DFT results

crystal  system  functional  kinetic energy of the Mo along the normal (at 107.43 fs) [eV]  kinetic energy of the Mo along the normal (at 132.28 fs) [eV]  kinetic energy of the Mo along the normal (at 157.76 fs) [eV]  kinetic energy of the Mo along the normal (at 187.49 fs) [eV]  kinetic energy of the Mo along the normal (at 221.46 fs) [eV]
molybdenum (100) (clean starting surface, added sulfur coverage 10.1 nm⁻²)  recoil ejection of Mo from the surface, Mo launched straight out along the surface normal, E_recoil = 11.1 eV, 9×Mo-Mo + 4×Mo-S bonds, 1.56 Å under the highest atom, A = 0.79 nm², T = 0 K, one run  r2SCAN molecular dynamics  2.57  1.95  1.57  1.25  0.99